Simulation summary

When Pt substituting for Ga in GaAs (in its lowest form at each charge) is calculated with hybrid DFT (HSE06) (remark: the spin is unsure), the lowest principal elastic dipole moment at charge -1 and EF = Ev (positive sign: defect expands the lattice) is -3.0 eV, the second-largest principal value of the elastic dipole tensor Pij at q = -1 with the Fermi level at the valence band edge (positive sign for expansion) is -2.4 eV and the largest principal value of the elastic dipole tensor in charge state -1 with the Fermi level at the VBM (positive for lattice expansion) is 4.6 eV.
When a vacancy–S defect pair (V_{N}–S_{N}) in AlN (in its lowest form at each charge) is calculated with hybrid DFT (HSE06) (remark: not checked against measurements), the lowest principal elastic dipole moment at charge -1 and EF = Ev (positive sign: defect expands the lattice) is 12.8 eV, the second-largest principal value of the elastic dipole tensor Pij at q = -1 with the Fermi level at the valence band edge (positive sign for expansion) is 17.6 eV and the largest principal value of the elastic dipole tensor in charge state -1 with the Fermi level at the VBM (positive for lattice expansion) is 27.4 eV.
When a vacancy–S defect pair (V_{Si}–S_{C}) in 4H-SiC (in its lowest form at each charge) is calculated with hybrid DFT (HSE06) (remark: not checked against measurements), the lowest principal elastic dipole moment at charge -1 and EF = Ev (positive sign: defect expands the lattice) is 6.4 eV, the second-largest principal value of the elastic dipole tensor Pij at q = -1 with the Fermi level at the valence band edge (positive sign for expansion) is 10.1 eV and the largest principal value of the elastic dipole tensor in charge state -1 with the Fermi level at the VBM (positive for lattice expansion) is 17.6 eV.
We ran hybrid DFT (HSE06) on a Mg–Hf defect pair (Mg_{Al}–Hf_{Al}) in corundum (Al₂O₃) (in its lowest form at each charge) (remark: the supercell may bias an open shell's anisotropy; not checked against measurements) and found that its lowest principal elastic dipole moment at charge -1 and EF = Ev (positive sign: defect expands the lattice) is 13.0 eV, its second-largest principal value of the elastic dipole tensor Pij at q = -1 with the Fermi level at the valence band edge (positive sign for expansion) is 33.3 eV and its largest principal value of the elastic dipole tensor in charge state -1 with the Fermi level at the VBM (positive for lattice expansion) is 33.3 eV.
When N on O's site next to Ta on Hf's site in HfO2 (Pca21) (in its lowest form at each charge) is calculated with DFT (r2SCAN) (remark: the supercell may bias an open shell's anisotropy; not checked against measurements), the lowest principal elastic dipole moment at charge +1 and EF = Ev (positive sign: defect expands the lattice) is -5.5 eV, the second-largest principal value of the elastic dipole tensor Pij at q = +1 with the Fermi level at the valence band edge (positive sign for expansion) is -2.4 eV and the largest principal value of the elastic dipole tensor in charge state +1 with the Fermi level at the VBM (positive for lattice expansion) is 0.5 eV.
We ran hybrid DFT (HSE06) on an In–In defect pair (In_{Si}–In_{Si}) in Si (in its lowest form at each charge) and found that its lowest principal elastic dipole moment at charge -1 and EF = Ev (positive sign: defect expands the lattice) is 7.6 eV, its second-largest principal value of the elastic dipole tensor Pij at q = -1 with the Fermi level at the valence band edge (positive sign for expansion) is 16.9 eV and its largest principal value of the elastic dipole tensor in charge state -1 with the Fermi level at the VBM (positive for lattice expansion) is 16.9 eV.
When a N–Ca defect pair (N_{O}–Ca_{Y}) in cubic Y₂O₃ (in its lowest form at each charge) is calculated with DFT (r2SCAN) (remark: the supercell may bias an open shell's anisotropy; not checked against measurements), the lowest principal elastic dipole moment at charge -1 and EF = Ev (positive sign: defect expands the lattice) is 3.9 eV, the second-largest principal value of the elastic dipole tensor Pij at q = -1 with the Fermi level at the valence band edge (positive sign for expansion) is 5.3 eV and the largest principal value of the elastic dipole tensor in charge state -1 with the Fermi level at the VBM (positive for lattice expansion) is 7.6 eV.
We ran hybrid DFT (HSE06) on a C–Sn defect pair (Cᵢ–Sn_{C}) in cubic diamond (C) (in its lowest form at each charge) (remark: depends on the cell's size) and found that its lowest principal elastic dipole moment at charge -1 and EF = Ev (positive sign: defect expands the lattice) is 54.4 eV, its second-largest principal value of the elastic dipole tensor Pij at q = -1 with the Fermi level at the valence band edge (positive sign for expansion) is 66.5 eV and its largest principal value of the elastic dipole tensor in charge state -1 with the Fermi level at the VBM (positive for lattice expansion) is 115.8 eV.